Ge1 Pd5 Ru1 Si2 [Amm2], neutral missing Si atom, 36 atoms per supercell | HSE12s | density of states within about 0.4 eV of the Fermi level 0.365 states/eV per atom
In2 Ni4 Sr1 [I4/mcm] | r²SCAN+rVV10 | density of states within about 0.4 eV of the Fermi level 0.868 states/eV per atom
Ta3NbTi2C6 [P3m1], neutral Ta vacancy (site 1 of 3), 48-atom cell | HSE | density of states within about 0.4 eV of the Fermi level 0.220 states/eV per atom
Co5 Ni2 Rh1 [Pmmn], neutral Co-on-Ni antisite defect, 32 atoms per supercell | GGA-PBEsol | density of states within about 0.4 eV of the Fermi level 1.000 states/eV per atom | spin polarisation near the Fermi level -38.70 % | net spin moment of the cell 43.01 μB | largest spin moment on one atom 1.780 μB
Al2 La1 Ni1 Rh1 [Cmme], substitutional Ir impurity at the Rh site, 1/6 substitution | BLYP | density of states within about 0.4 eV of the Fermi level 0.655 states/eV per atom
Ba2 Mg1 O6 Sb1 [Fm3̄m] | GGA-PBEsol | density of states within about 0.4 eV of the Fermi level 0.662 states/eV per atom
Au1 Mg1 Sc2 [P4/mmm], substitutional Ag impurity at the Mg site, 12.5% Ag doping | r²SCAN+SOC | density of states within about 0.4 eV of the Fermi level 0.601 states/eV per atom
Mg5ZnGa4 [P4/mmm], neutral Zn-on-Ga antisite (site 2 of 2), 40-atom cell | r²SCAN | density of states within about 0.4 eV of the Fermi level 0.321 states/eV per atom
Mo8 P5 [Pm], neutral missing Mo atom (site 5 of 8), 26 atoms per supercell | DFT-LDA | density of states within about 0.4 eV of the Fermi level 0.602 states/eV per atom
Au1 C1 Zr2 [P6₃/mmc], substitutional Si impurity at the C site, 1/8 substitution | r²SCAN+rVV10 | density of states within about 0.4 eV of the Fermi level 0.637 states/eV per atom
Al3 Ni2 [I4/mmm] | rev-vdW-DF2 | density of states within about 0.4 eV of the Fermi level 0.273 states/eV per atom
La5 Ni2 Sb1 [Fmmm], substitutional Si impurity at the Sb site, 1/4 substitution | r²SCAN | density of states within about 0.4 eV of the Fermi level 1.062 states/eV per atom